{"compound": "Ru", "space_group": "P6_3/mmc, hexagonal", "system": "ordered substitutional alloy with Mg occupying 1/16 of the Ru sites, neutral Ru15Mg supercell, space group P-6m2, uniaxial tension along [0001], all other stress components relaxed", "method": "r2SCAN", "remark": "run without spin, though a magnetic state lies lower at the highest stress", "true stress σ at a tensile strain of 1% [GPa]": 4.64, "true stress σ at a tensile strain of 2.5% [GPa]": 11.0, "true stress σ at a tensile strain of 5% [GPa]": 20.1, "true stress σ at a tensile strain of 7.5% [GPa]": 26.2, "true stress σ at a tensile strain of 10% [GPa]": 29.7, "true stress σ at a tensile strain of 12.5% [GPa]": 30.8}
{"compound": "4H-SiC", "space_group": "P6_3mc, hexagonal", "system": "complex formed by a nitrogen dopant on a carbon site and a carbon vacancy defect, hk configuration on C sites, total magnetic moment 1 μ_B for q = +2 and 0 μ_B for q = +1", "method": "HSE06", "remark": "the pair isn't bound at some charges", "ΔQ (+2/+1) [amu^½ Å]": 3.15, "maximum atomic displacement between charge states +2 and +1 [Å]": 0.29}
{"compound": "a-Ga-Zn-O (cation ratio Ga:Zn = 2:1)", "system": "Ga atom (bonded to 4 O at 1.86 to 1.91 Å), non-defective cell, melt-quench realization 6", "method": "HSE06 on r2SCAN geometries", "remark": "such values missed their lab check; a learned potential made the glass", "⁷¹Ga C_Q [MHz]": -19.5}
{"compound": "gaseous Sn(SiH3)2", "system": "name: bis(silyl)tin", "method": "binary-encounter-Bethe (BEB) theory on Hartree-Fock orbitals with an ωB97M-V threshold", "remark": "this method missed its lab check", "maximum total EI cross section [Å²]": 14.1}
{"compound": "ZB GaAs", "system": "iridium dopant on a gallium site, uncharged defects, concentration 1×10^20 cm^-3", "method": "PBEsol (partly with r2SCAN force constants) + T-matrix and Boltzmann transport", "remark": "the same calculation in r2SCAN missed its lab check; rough, as its electronic state depends on the k-points; the force constants are rough; sensitive to a small gap between the defect's levels", "mean inverse phonon lifetime at 0.5 THz from defect-induced force-constant changes alone [ns⁻¹]": 0.74, "mean inverse phonon lifetime at 1 THz from defect-induced force-constant changes alone [ns⁻¹]": 150, "mean inverse phonon lifetime at 1.5 THz from defect-induced force-constant changes alone [ns⁻¹]": 75, "mean inverse phonon lifetime at 2 THz from defect-induced force-constant changes alone [ns⁻¹]": 60, "mean inverse phonon lifetime at 3 THz from defect-induced force-constant changes alone [ns⁻¹]": 64, "mean inverse phonon lifetime at 4 THz from defect-induced force-constant changes alone [ns⁻¹]": 11}
{"compound": "Zn2SnO4", "space_group": "P4_122, tetragonal", "system": "barium dopant on a tin site", "method": "DD-RSH-CAM", "remark": "the carriers may be the host's own; a charge may not be stable; the host's gap may be too wide", "E(4+/3+) - E_VBM [eV]": 1.10, "E_CBM - E(4+/3+) [eV]": 3.68, "E(3+/2+) - E_VBM [eV]": 1.58, "E_CBM - E(3+/2+) [eV]": 3.20, "E(2+/0) - E_VBM [eV]": 1.93, "E_CBM - E(2+/0) [eV]": 2.84}
{"compound": "Si3N4", "space_group": "P31c, trigonal", "system": "α-Si3N4-type, uniaxial tension along [0001], other stresses relaxed", "method": "RPBE", "remark": "not checked against measurements", "engineering strain corresponding to the ideal tensile strength [%]": 25}
{"compound": "HfHF(ads) → HfF(ads) + H(ads) on HfN(100) with mixed Hf/N termination", "method": "rev-vdW-DF2", "remark": "this method missed its lab check", "reaction barrier measured from the adsorbed reactant [eV]": 1.37}